Compound	Space group	Case	Theory	Remark	¹⁷⁷Hf Fermi contact hyperfine interaction [MHz]	¹⁷⁷Hf dipolar HFC A_dip (A∥ = A_iso + 2A_dip) [MHz]
monoclinic hafnia	-	Si substitutional on Hf complexed with a W substitutional on Hf, charge +1, spin 1/2, about C1 symmetry, nucleus: Hf with 7 O at 2.07 to 2.24 Å, 3.47 Å from the atom with the most spin	DD-PBE0 on HSE06 geometries	hardly checked against measurements for such a metal; the isotropic part lacks core polarization	9.78	0.58
ordered Hf0.5Zr0.5O2	Pc, No. 7	W substitutional on Hf complexed with a Zr vacancy, polar orthorhombic phase, Hf and Zr in alternate (001) planes, charge -1, spin 1/2, about C1 symmetry, nucleus: Hf with 7 O at 2.01 to 2.29 Å, 4.18 Å from the atom with the most spin	DD-PBE0 on HSE06 geometries	this charge is never the stable one; the isotropic part lacks core polarization	18.2	2.99